Calculated properties

Rb$_3$PaGe$_2$O$_8$ (space group P$\bar{3}$m1) was studied in r2SCAN meta-GGA, where its energy above hull equals 24 meV/atom, its cohesive energy equals 5.19 eV/atom, its density equals 5.00 g/cm³ and its formation energy with spin-orbit coupling equals -2.410 eV/atom.
Within r²SCAN+rVV10, NaPb$_2$YBr$_8$ (space group P2/m) is found to have a volume of 33.8 Å³ per atom.
Within r²SCAN+rVV10, zirconium ditelluride (ZrTe$_2$) (space group C2/m) is found to have a resistivity times mean free path along worst axis of 466 ×10⁻¹⁶ Ω m².
Within r2SCAN meta-GGA, Cu$_2$HfS$_3$ (space group P2$_1$/m) is found to have a shear modulus of 27.1 GPa, a Young's modulus of 70.4 GPa, a Poisson ratio of 0.30, a density of 5.84 g/cm³, a hydrostatic bulk modulus of 58.0 GPa and a universal anisotropy index of 1.1.
Within r²SCAN+rVV10, Ba2Sn2As2P (space group C2/m) is found to have a states at Fermi level with spin-orbit coupling of 0.17 per eV per atom.
Within HSE06 hybrid DFT, KBaFeO$_3$ (space group Cmce) is found to have a calculated band gap of 4.45 eV.
HfRhIrCu (space group Pmmm) was studied in r2SCAN meta-GGA, where its states at Fermi level with spin-orbit coupling equals 0.92 per eV per atom and its cohesive energy with spin-orbit coupling equals 6.06 eV/atom.
KTl$_2$Sc$_3$F$_{12}$ (space group R$\bar{3}$m) was studied in r²SCAN + spin-orbit coupling, where its valence spin splitting equals 0.00 meV, its valence spin splitting coefficient α equals 0.00 eV Å, its conduction spin splitting equals 0.00 meV and its conduction spin splitting coefficient α equals 0.00 eV Å.
Sc$_2$CoCuC (space group P4/mmm) was studied in r2SCAN meta-GGA, where its bulk modulus equals 127 GPa.
Hf$_2$SbTe$_2$ (space group R$\bar{3}$m) was studied in r²SCAN+rVV10, where its states at the Fermi level equals 0.34 per eV per atom.
TlPu$_3$Br$_8$ (space group R$\bar{3}$m) was studied in r²SCAN+U, where its magnetic moment equals 1.42 μB per atom.
IrPdSn$_4$ (space group P4/mmm) was studied in r2SCAN meta-GGA, where its volume equals 21.9 Å³ per atom.